Simulation summary

Within r²SCAN, Al₃CoY₃Si₂ [No. 189] is found to have a ⟨ε_2^inter⟩ (800–2500 nm) of 15. Within r²SCAN, ZnPtRuZr [No. 216] is found to have an unscreened plasma frequency of 2.39 eV, a Fermi velocity v_F (rms) of 6.05 ×10⁵ m/s and a bulk resistivity × electron mean free path of 54.3 ×10⁻¹⁶ Ω m². BaAsF₅ [No. 2] was studied in r²SCAN, where its Ba 5p orbital occupancy per atom equals 6.0, its Ba 5p-band center vs. VBM (occupied states) equals -9.35 eV, its As 4s orbital occupancy per atom equals 1.6, its As 4s-band center vs. VBM (occupied states) equals -6.19 eV, its As 4p orbital occupancy per atom equals 1.3 and its As 4p-band center vs. VBM (occupied states) equals -4.07 eV. TlIn2WF8 [C2/m] was studied in r²SCAN+U, where its m_e* (2° from c*) equals 0.25 m₀, its m_e* (2° from [100]) equals 3.3 m₀ and its effective electron mass in the b direction equals 5.7 m₀. Within r²SCAN, In₂Y₆C [No. 225] is found to have a DOS at the Fermi level of 0.55 per eV per atom. Within r²SCAN, Al₃Sc₅Ca [No. 193] is found to have a net magnetic moment μ of 0.17 Bohr magnetons per atom. TiSe3 [P21/m] was studied in r²SCAN+rVV10, where its valence band DOS mass equals 1.5 m₀, its N_V (300 K) equals 4.7e+19 cm⁻³ and its energy spacing of the two uppermost valence bands equals 0.00 eV. Within r²SCAN+rVV10, NpAg₂Cs₃Br₉ [No. 164] is found to have an electron effective mass in the ab plane of 5.0 m₀ and a m_e* along c of 40 m₀. Sn₃SrTe₄ [No. 65] was studied in r²SCAN+rVV10, where its V_zz at the Sr nucleus equals -0.42 ×10²¹ V/m², its η of the EFG at Sr equals 0.01, its magnitude of C_Q(Sr) equals 3.11 MHz and its frequency of the uppermost Sr NQR line equals 0.519 MHz. Ag3Au4Ga2 [C2/m] was studied in r²SCAN, where its Ga 4p orbital occupancy per atom equals 2.5 and its occupied Ga 4p band center relative to the Fermi level equals -3.92 eV. Within r²SCAN, AmPdBa₂O₆ [No. 225] is found to have a volume of 14.6 Å³/atom. Within HSE06, TlZnInBr4 [P21/m] is found to have a computed bandgap energy of 3.65 eV. SnMnSr₂O₆ [No. 225] was studied in r²SCAN+U, where its Weiss constant θ equals -61 K. TiMn₃O₈ [No. 166] was studied in r²SCAN+U+rVV10, where its volume equals 10.7 Å³/atom. Within r²SCAN, Sc4PtAg2In [R-3m] is found to have a volume of 19.9 Å³/atom. SnTe₂ [No. 11] was studied in r²SCAN+rVV10, where its heat of formation equals -0.15 eV/atom.